Compound; Symmetry; Case; Method; Result
ZnMnSnO4; P4122; 119Sn Mössbauer spectrum; r²SCAN; "Sn IS vs. CaSnO3 or SnO2 0.25 mm/s; nuclear quadrupole splitting of Sn 0.40 mm/s; tin electric field gradient (V_zz) -4.50 ×10²¹ V/m²; EFG asymmetry (Sn) 0.67"
SrSn2Ge2; P-3m1; 119Sn Mössbauer spectrum; r²SCAN; "Sn IS vs. CaSnO3 or SnO2 2.50 mm/s; nuclear quadrupole splitting of Sn 0.40 mm/s; tin electric field gradient (V_zz) -4.81 ×10²¹ V/m²; EFG asymmetry (Sn) 0.00"
lanthanum copper tin antimonide (LaCu2SnSb); P4/nmm, tetragonal; Mössbauer signal from 119Sn nuclei; r²SCAN; "Sn IS vs. CaSnO3 or SnO2 1.92 mm/s; nuclear quadrupole splitting of Sn 1.57 mm/s; tin electric field gradient (V_zz) -18.9 ×10²¹ V/m²; EFG asymmetry (Sn) 0.00"
BaPt5Sn2 intermetallic; Immm, orthorhombic; Mössbauer signal from 119Sn nuclei; r²SCAN; "Sn IS vs. CaSnO3 or SnO2 1.58 mm/s; nuclear quadrupole splitting of Sn -1.10 mm/s; tin electric field gradient (V_zz) 13.2 ×10²¹ V/m²; EFG asymmetry (Sn) 0.17"
La4SnSi3; Cm; 119Sn Mössbauer spectrum; r²SCAN; "Sn IS vs. CaSnO3 or SnO2 1.94 mm/s; nuclear quadrupole splitting of Sn 1.42 mm/s; tin electric field gradient (V_zz) -16.1 ×10²¹ V/m²; EFG asymmetry (Sn) 0.61"
PtSn4 intermetallic; Ccce, orthorhombic; Mössbauer signal from 119Sn nuclei; r²SCAN; "Sn IS vs. CaSnO3 or SnO2 2.39 mm/s; nuclear quadrupole splitting of Sn -0.25 mm/s; tin electric field gradient (V_zz) 2.82 ×10²¹ V/m²; EFG asymmetry (Sn) 0.71"
Ta4SnC2As; P-6m2, hexagonal; Mössbauer signal from 119Sn nuclei; r²SCAN; "Sn IS vs. CaSnO3 or SnO2 1.90 mm/s; nuclear quadrupole splitting of Sn 1.90 mm/s; tin electric field gradient (V_zz) -22.9 ×10²¹ V/m²; EFG asymmetry (Sn) 0.00"
BaZn2Sn2 intermetallic; I4/mmm, tetragonal; Mössbauer signal from 119Sn nuclei; r²SCAN; "Sn IS vs. CaSnO3 or SnO2 2.25 mm/s; nuclear quadrupole splitting of Sn 1.70 mm/s; tin electric field gradient (V_zz) -20.5 ×10²¹ V/m²; EFG asymmetry (Sn) 0.00"
Sr2Pd4In3Sn intermetallic; P-4m2, tetragonal; Mössbauer signal from 119Sn nuclei; r²SCAN; "Sn IS vs. CaSnO3 or SnO2 1.85 mm/s; nuclear quadrupole splitting of Sn 0.46 mm/s; tin electric field gradient (V_zz) -5.50 ×10²¹ V/m²; EFG asymmetry (Sn) 0.00"
Ca8Au2Sn intermetallic; C2/m, monoclinic; Mössbauer signal from 119Sn nuclei; r²SCAN; "Sn IS vs. CaSnO3 or SnO2 1.87 mm/s; nuclear quadrupole splitting of Sn -0.79 mm/s; tin electric field gradient (V_zz) 8.92 ×10²¹ V/m²; EFG asymmetry (Sn) 0.68"
manganese iron tin carbide (MnFe2SnC); C2/m, monoclinic; Mössbauer signal from 119Sn nuclei; r²SCAN; "Sn IS vs. CaSnO3 or SnO2 1.61 mm/s; nuclear quadrupole splitting of Sn -0.54 mm/s; tin electric field gradient (V_zz) 6.29 ×10²¹ V/m²; EFG asymmetry (Sn) 0.52"
In2Sn2Bi intermetallic; I4/mmm, tetragonal; Mössbauer signal from 119Sn nuclei; r2SCAN+rVV10; "Sn IS vs. CaSnO3 or SnO2 2.87 mm/s; nuclear quadrupole splitting of Sn 0.27 mm/s; tin electric field gradient (V_zz) -3.22 ×10²¹ V/m²; EFG asymmetry (Sn) 0.00"
Mg6Ga12Sn intermetallic; R-3, rhombohedral; Mössbauer signal from 119Sn nuclei; r²SCAN; "Sn IS vs. CaSnO3 or SnO2 2.39 mm/s; nuclear quadrupole splitting of Sn 0.23 mm/s; tin electric field gradient (V_zz) -2.72 ×10²¹ V/m²; EFG asymmetry (Sn) 0.00"
CaSnSi4O10; P4/ncc, tetragonal; Mössbauer signal from 119Sn nuclei; r²SCAN; "Sn IS vs. CaSnO3 or SnO2 3.44 mm/s; nuclear quadrupole splitting of Sn 0.62 mm/s; tin electric field gradient (V_zz) -7.43 ×10²¹ V/m²; EFG asymmetry (Sn) 0.00"
CrPd9Sn2 intermetallic; P4/mmm, tetragonal; Mössbauer signal from 119Sn nuclei; r²SCAN; "Sn IS vs. CaSnO3 or SnO2 1.66 mm/s; nuclear quadrupole splitting of Sn 0.03 mm/s"
lithium manganese tin oxide (LiMn2SnO6); P1, triclinic; Mössbauer signal from 119Sn nuclei; r²SCAN; "Sn IS vs. CaSnO3 or SnO2 0.29 mm/s; nuclear quadrupole splitting of Sn -0.65 mm/s; tin electric field gradient (V_zz) 7.81 ×10²¹ V/m²; EFG asymmetry (Sn) 0.18"